First-principles data

monoclinic hafnium(IV) oxide, fluorine incorporated on the oxygen sublattice neighboring zirconium incorporated on the hafnium sublattice, charge 0, spin 1/2, on the O site with 3 Hf at a mean 2.08 Å, about C1 symmetry, nucleus: Hf with 7 O at 2.04 to 2.25 Å, 5.79 Å from the atom with the most spin by DD-PBE0 on HSE06 geometries (remark: hardly checked against measurements for such a metal; the isotropic part lacks core polarization) → ¹⁷⁷Hf Fermi contact hyperfine interaction 5.25 MHz, ¹⁷⁷Hf dipolar HFC A_dip (A∥ = A_iso + 2A_dip) -0.16 MHz
ordered Hf0.5Zr0.5O2 in Pc, lanthanum incorporated on the hafnium sublattice neighboring a hydrogen interstitial, polar orthorhombic phase, Hf and Zr in alternate (001) planes, charge +1, spin 1/2, about C1 symmetry, nucleus: Hf with 7 O at 2.03 to 2.25 Å, 2.09 Å from the atom with the most spin by r2SCAN on HSE06 geometries (remark: a lower, rearranged state exists; the isotropic part lacks core polarization) → ¹⁷⁷Hf Fermi contact hyperfine interaction -21.7 MHz, ¹⁷⁷Hf dipolar HFC A_dip (A∥ = A_iso + 2A_dip) -0.82 MHz